Calculated properties

Calculations on monoclinic N2 O1 Si1 Ti1 (space group P21) with HSE06 hybrid DFT yield a computed minimum direct energy gap of 3.801 eV.
Calculations on 4H-SiC (at 10 gigapascals) with PBEsol+D3(BJ) yield a computed minimum direct energy gap of 3.259 eV. Experiment gives SiC (cubic, F-43m) at ambient pressure a smallest direct gap of 6.0 eV (300 K).
Calculations on CsGaS2-mC16 (space group C2/c) ((001) in-plane biaxial strain of -1.2%) with DFT-LDA yield a computed minimum direct energy gap of 2.746 eV.
With DFT-LDA, we obtain for cubic ordered Cd0.75Zn0.25S (space group P-43m) (at 4.5 gigapascals) a computed minimum direct energy gap of 1.317 eV.